Formula  Case  Method  Remark  Result
MoF6 adsorbed on a free monolayer of MoS2, with one top S in 16 missing  coverage 0.72 per nm², intact  HSE06-D3//r2SCAN+rVV10  not checked against measurements; the gap nearly closes, so it's sensitive to the cell and method  adsorption energy, defined as E(adsorbate/surface) − E(surface) − E(free adsorbate) -0.50 eV
N on O's site in amorphous In-Ga-Zn oxide (In:Ga:Zn = 2:3:1)  at an O site originally bonded to Ga at 1.84 Å, Ga at 1.87 Å, In at 2.07 Å  HSE06  a learned potential made the glass; not checked against measurements, and a related check on crystals missed; one site in one model  O vacancy filling energy relative to ½N$_{2}$ (q = 0 empty, q = -1 filled, E$_{F}$ at the CBM, negative if exothermic) 0.31 eV; O vacancy filling energy relative to ½N$_{2}$ (q = +2 empty, q = -1 filled, E$_{F}$ at the CBM, negative if exothermic) -1.28 eV
amorphous SiO$_{2}$ with 1.4 × 10¹⁴ free OH groups/cm²  etch step (*O)2SiF2 + HF(g) + HF(g) → (*O)SiF3 + *OH + HF(g) (HF breaking the Si-O back bond, with a second HF as the proton's relay; once the site has reacted with 1 HF), fourfold-coordinated Si, initially 1.58/1.58 Å from its F neighbors and 1.59/1.60 Å from its O neighbors, 1.60 Å bond dissociates, 1.45 nm² simulation cell  HSE06-D3(BJ)//r2SCAN+rVV10 with a ωB97M-V cluster correction  r2SCAN+rVV10 missed its lab check on barriers; a lower adsorbed state, with the proton already passed, may exist; one patch of a glass that a learned potential made; one site of one small amorphous model; the surface is metastable, as it has a lower form  barrier height ΔE‡ above the adsorbed pre-reaction complex 0.75 eV
NCCN(ads) → CCN(ads) + N(ads) on the Ru(0001) surface  -  r2SCAN+rVV10//rev-vdW-DF2  not checked against measurements  reaction energy with each species adsorbed separately -1.53 eV
InGaZnO$_{4}$ in a low-density amorphous state at 4.75 g/cm³  O atom (bonded to 1 In, 1 Ga and 1 Zn at 1.82 to 2.19 Å), quenched, defect-free, sample ID 1  HSE06 on r2SCAN geometries  such values missed their lab check; a learned potential made the glass  C_Q(¹⁷O) 5.44 MHz
Fe on the Ga site near the a-SiO$_{2}$/a-InGaZnO$_{4}$ heterointerface (interface model 2)  within non-crystalline InGaZnO$_{4}$, 4.1 Å from interface no. 1  HSE06  one site in one model; the glass itself may hold the carrier; this method missed its lab check  E(+1/0) − E$_{V}$, with E$_{V}$ of amorphous InGaZnO$_{4}$ 0.67 eV
YFCl + Cl channel of gas-phase YFCl$_{2}$ dissociation  -  PBE0-D3(BJ)//ωB97X-D3(BJ)  not checked against measurements  0 K bond dissociation energy 5.22 eV
magnesium aluminium oxide spinel  Cu substituting for Al (Cu$_\text{Al}$)  r2SCAN with HSE06 band edges  less sure for a partly filled d or f shell; the carriers may be the host's own; a charge may not be stable; the host's gap may be too narrow; this method missed its lab check  E(2+/+) - E$_{VBM}$ 0.49 eV; E$_{CBM}$ - E(2+/+) 6.69 eV